With r2SCAN0, we obtain for ReRb3O5 (space group #152) a static dielectric constant of 10.1.